Computed values

| crystal | system | method | remark | S–T gap (E_triplet − E_singlet) [kJ mol⁻¹] |
|---|---|---|---|---|
| gaseous Ru(acac)2(NH2)2(CO) | acac: acetylacetonate | r2SCAN-D4//ωB97X-D3(BJ) | a species has a lower, rearranged form | 39.4 |
| gaseous Ir(NH2NH)Cl2 | - | PBE0-D3(BJ)//ωB97X-D3(BJ) | strong spin-orbit coupling is left out | 16.9 |